Calculated properties

When a (021)-oriented surface of Rh5 Ru1 Y6 (space group Cmmm) (Rh-terminated, with Y, Rh, Y and Ru beneath) is calculated with r2SCAN meta-GGA, the work function is 3.4 eV. We ran r²SCAN with HSE06 band edges on Mg vacancy in Li2Mg2(SO4)3 (space group Pbcn) and found that its transition level above valence band (-1/-2) is 3.17 eV and its transition level below conduction band (-1/-2) is 4.59 eV. When Te_Bi in Bi2 Hf2 Pd1 Ru1 (space group I-42d) is calculated with HSE06 hybrid DFT (remark: further charges may be stable), the transition level above valence band (+1/0) is 0.55 eV and the transition level below conduction band (+1/0) is 0.00 eV. We ran r²SCAN with HSE06 band edges on Vac_Cu in Cu1 La3 O2 S3 (space group Pnma) (remark: further charges may be stable) and found that its unpaired electrons (charge 0) is 1 and its unpaired electrons (charge -1) is 0.00.